| Crystal | System | Method | Remark | Oxygen-17 quadrupolar coupling C_Q [MHz] |
|---|---|---|---|---|
| low-density amorphous InGaZnO₄ (5.24 g/cm³) | O atom (bonded to 2 Ga and 1 Zn; 2.88 Å from the defect) at interstitial H (charge -1; as a hydroxyl; nearest metals In at 2.6 Å, Zn at 2.6 Å, Ga at 3.0 Å, Ga at 3.0 Å and Ga at 3.1 Å) | HSE06 on r2SCAN geometries | such values missed their lab check; a learned potential made the glass; metals trap two of the electrons, and in HSE06 such forms are almost never as stable as charge +1 | 5.09 |